Q: What does ωB97M-V//r2SCAN+rVV10 give for the reaction [I]* + HfCp(NMe2)3 → NMe2* + [I]Hf(C5H5)(NMe2)2 (HfCp(NMe2)3 = (cyclopentadienyl)tris(dimethylamido)hafnium) at a full inhibitor layer of iodoethane (bound by EtI → C2H5* + I*; 1.7 per nm²), less one molecule per cell, on amorphous HfO2 surface with an OH density of 6.7 nm⁻² (1.19 nm² surface unit cell) (remark: not checked against measurements; one patch of a glass that a learned potential made; other bonds change too)?
A: The overall reaction energy, separated reactants to separated products is -0.60 eV.

Task: estimate the optB88-vdW//r2SCAN+rVV10 result for the reaction N-H* + EtI → N-C2H5* + HI (EtI = iodoethane) on amorphous Si3N4 with surface densities of 4.3 NH2 and 4.3 NH per nm² (1.16 nm² surface unit cell) (remark: r2SCAN+rVV10 missed its lab check on barriers; its edge-sharing tetrahedra may be unusually reactive; one patch of a glass that a learned potential made; the slab has a lower form).
Answer: transition-state energy relative to the adsorbed state 1.17 eV and ETS relative to the separated reactants 0.52 eV

Task: estimate the PBEsol ΔSCF on r2SCAN geometries result for F on O's site next to Ga on Hf's site in HfZrO4 (Pc) (polar orthorhombic phase, Hf and Zr in alternate (001) planes, charge 0, on the O site with 2 Hf at 2.04 to 2.13 Å and 1 Zr at 2.17 Å, atom: Ga with 6 O at 1.91 to 2.44 Å and 1 F at 2.42 Å, part of the defect) (remark: such values missed their lab check, which had only other elements).
Answer: Ga 2p core-level binding energy shift relative to substitutional Ga on the Hf site in charge state -1 0.30 eV

Task: estimate the r2SCAN+rVV10//rev-vdW-DF2 result for the elementary step CH3C(C)CHC(CH3)CO* + * → CH3C(C)CHCCH3* + CO* on Ru(0001) (remark: the same calculation in rev-vdW-DF2 missed its lab check).
Answer: barrier height from the adsorbed reactant to the transition state 1.15 eV

Task: estimate the r2SCAN meta-GGA result for an O vacancy holding one H in amorphous Ga-Zn oxide (Ga:Zn = 1:5) (q = -1, d(H–Zn) = 1.72 Å, 1.80 Å, d_min(H···O) = 2.75 Å) (remark: a learned potential made the glass; this method's wavenumbers just missed their lab check).
Answer: highest harmonic wavenumber of H 1415 cm-1 and QTAIM charge of H -0.46 e

Q: What does r2SCAN + a Boltzmann size-effect model give for FeB-type TiSi ((001) surface orientation, [010] transport direction, no grain boundaries, purely diffuse surface scattering) (remark: not checked against measurements; its bulk resistivity comes from a calculation that missed its lab check)?
A: The film resistivity ρ at t = 5 nm, T = 295 K is 41.9 μΩ cm, the film resistivity ρ at t = 10 nm, T = 295 K is 32.0 μΩ cm and the film resistivity ρ at t = 20 nm, T = 295 K is 26.3 μΩ cm.

Q: What does r2SCAN+rVV10//rev-vdW-DF2 give for SiH3 adsorbed on Mo(110) with a precoverage of 2.9 (CH3)3CN nm⁻² (1.75 nm² surface supercell) (remark: the same calculation in rev-vdW-DF2 missed its lab check on clean surfaces; an adsorbed state may be short-lived)?
A: The reaction energy of formation from gaseous SiH4 and gaseous H2 is -2.24 eV.

Task: estimate the r2SCAN+rVV10 result for initially clean Ge(100)-p(2×2) with buckled dimers after adsorption of 3.1 N atoms per nm² (surface unit cell of 1.28 nm²) (remark: a rebuilt layer, which a real surface needn't reach).
Answer: average Bader charge of added N bonded to 3 Ge, at least one of which lies more than 0.6 Å above it -1.55 e and average bond distance r(N–Ge) for added N located more than 0.6 Å below the topmost of its 3 bonded Ge 1.885 Å

Q: What does transition-state theory on r2SCAN+rVV10 give for pentakis(dimethylamido)tantalum adsorbed on bare TiN(100) slab (1.16 nm² periodic slab, gas held at 10 Pa) (remark: not checked against measurements; crowded by its periodic images)?
A: The log10(θ) at adsorption-desorption equilibrium for the intact molecule, 250 °C, reactions ignored is -1.7.

Q: What does r2SCAN+rVV10 give for the reaction Al-N + NH3 → Al-NH2 + H-N of one molecule with one Al-N bond in amorphous-phase AlN (at one 1.84 Å bond picked as typical, with the attacked Al bonded to 4 N, and the leaving N to 4 Al at angles of 85°, 126° and 129° to the bond, with the molecule beside it, before it reacts) (remark: a learned potential made the glass; other bonds change too)?
A: The partial charge of the attacked aluminum from Bader analysis is 2.44 e, the QTAIM charge of the leaving N atom is -2.38 e, the Bader charge q of the N from the incoming molecule is -1.40 e and the Bader charge of the transferred hydrogen is 0.40 e.

Task: estimate the scalar-relativistic ωB97M-V result for an isolated Sb⁰–La⁰ atom pair (lowest state found, impact parameter b = 0, vs. Ecm) (remark: not checked against measurements).
Answer: turning-point distance for a collision energy of 1000 eV 0.744 Å and turning-point distance for a collision energy of 3000 eV 0.535 Å

Task: estimate the RPBE//rev-vdW-DF2 result for PH3 adsorbed on the Al-terminated θ-CuAl2(001) surface (remark: the same calculation in rev-vdW-DF2 missed its lab check).
Answer: adsorption energy E_ads (negative = bound) -0.17 eV

Task: estimate the PBE0-D3(BJ)//ωB97X-D3(BJ) result for gaseous MoO(acac) (name: (acetylacetonato)oxomolybdenum) (remark: a ground state's spin is unsure).
Answer: quartet–doublet electronic energy gap (EQ − ED) 0.09 eV

Task: estimate the transition-state theory on optB88-vdW//r2SCAN+rVV10 (no better than guessing on published processes) result for the initial uptake of bis(ethylcyclopentadienyl)ruthenium after the inhibitor butylphosphonic acid (100 Pa; a layer with a one-molecule gap in each cell wherever it stays, which leaves SiOCH with none) on bare TiN(100) versus methylated amorphous SiO2 (a model of SiOCH), with 2.8 Si-CH3 and 1.4 OH per nm² (P_prec = 10 Pa) (remark: r2SCAN+rVV10 missed its lab check on sticking probabilities; first steps on ideal surfaces, not a film's selectivity; one patch of a glass that a learned potential made; the slab may have a lower form; this approach missed its lab check on selectivity; uptake on SiOCH may be too high; uptake on TiN(100) may be too low).
Answer: orders of magnitude in uptake-rate ratio, TiN(100) over SiOCH, at 250 °C -46.6 and orders of magnitude in uptake-rate ratio, TiN(100) over SiOCH, at 350 °C -39.9

Task: estimate the CCSD(T)//ωB97X-D3(BJ) result for the gas-phase dissociative ionization e⁻ + SiH3(NHMe) → SiH2(NHMe) + H⁺ + 2 e⁻ (remark: not checked against measurements).
Answer: thermochemical threshold Eth(0 K) 17.43 eV

Q: What does r2SCAN + a Boltzmann size-effect model give for AlB2-type NbB2 (No. 191) (J ⟂ [-12-10] within the (10-11) surface plane, single crystal, Fuchs-Sondheimer-type diffuse surfaces with p = 0) (remark: not checked against measurements; its bulk resistivity comes from a calculation that missed its lab check)?
A: The line resistivity at 295 K (5 nm CD, aspect ratio 1) is 20.8 μΩ cm, the line resistivity at 295 K (10 nm CD, aspect ratio 1) is 15.2 μΩ cm and the line resistivity at 295 K (20 nm CD, aspect ratio 1) is 12.3 μΩ cm.